Simulation summary

r²SCAN ΔSCF on r²SCAN+rVV10 geometries predicts that a Cl atom (bonded to Si) of intact adsorbed SiCl3 on bare Cu(111) (coverage 1.14 per nm²) (remark: not checked against measurements) has a BE(Cl 2p3/2) + Φ(adsorbate-free surface) − BE(Cl 2p3/2, Cl bonded to H in HCl gas) of -3.46 eV, a Cl 2p3/2 BE shift, initial-state part (adsorbate-free surface WF added, reference: Cl bonded to H in gas-phase HCl) of -0.08 eV and a Cl 2p3/2 BE shift due to final-state effects, referenced to Cl bound to H in HCl vapor (WF of the adsorbate-free surface added to the BE) of -3.38 eV.